HSE06 on r²SCAN geometries run on amorphous InGaZnO4 of low density (4.75 g/cm³), O atom (bonded to 2 In and 1 Ga; 3.03 Å from the defect) at an O vacancy (charge +2; the missing O was bonded to 3 In; nearest metals In at 2.3 Å, In at 2.5 Å, In at 2.7 Å, Ga at 3.2 Å and Ga at 3.6 Å) (remark: such values missed their lab check; a learned potential made the glass) finished: quadrupole coupling C_Q of ¹⁷O = 6.19 MHz